2H-vanadium ditelluride, 2D form, 1 layer; DFT (LDA) (remark: doubtful: it includes the strain energy of another functional's geometry); cleavage energy: 0.3 J/m2
PTeAsSe2 in No. 8, 2D form, 2 layers; PET-OMat-S+D3(BJ) (machine-learned potential); cleavage energy: 0.5 J/m2
FeTaSe4 in No. 8, 2D form, 1 layer; r²SCAN+rVV10; cleavage energy: 0.3 J/m2
Sb4SSe2Te3 in No. 8, 2D form, 1 layer; PBE+D3(BJ); cleavage energy: 0.4 J/m2
In2SeS in No. 156, 2D form, 3 layers; PET-OMat-S+D3(BJ) (machine-learned potential); cleavage energy: 0.3 J/m2
TlGaSeTe in No. 156, 2D form, 2 layers; PET-OMat-S+D3(BJ) (machine-learned potential); cleavage energy: 0.3 J/m2
Sb4Se3Te3 in P2/m, sheet, 2 layers; r²SCAN+rVV10; cleavage energy: 0.3 J/m2
magnesium thioaluminate in No. 166, 2D form, 2 layers; SevenNet-0+D3(BJ) (machine-learned potential); cleavage energy: 0.3 J/m2
lithium hydroxide in No. 129, 2D form, 2 layers; PBE+D3(BJ); cleavage energy: 0.5 J/m2
ZrSSe in No. 156, 2D form, 2 layers; PBE+D3(BJ); cleavage energy: 0.5 J/m2
MoReS4 in No. 8, 2D form, 3 layers; PBE+D3(BJ); cleavage energy: 0.6 J/m2
tungsten ditelluride in No. 160, 2D form, 4 layers; rVV10; cleavage energy: 0.5 J/m2
GaNbS2Se2 in No. 6, 2D form, 2 layers; PET-OMAD-S+D3(BJ) (machine-learned potential); cleavage energy: 0.8 J/m2
BiSbSTe2 in No. 160, 2D form, 2 layers; PET-OMat-S+D3(BJ) (machine-learned potential); cleavage energy: 0.4 J/m2
ScInSe3 in No. 156, 2D form, 2 layers; PBE+D3(BJ); cleavage energy: 0.5 J/m2
1T-SnSe2 in P-3m1, sheet, 3 layers; optB88-vdW; cleavage energy: 0.4 J/m2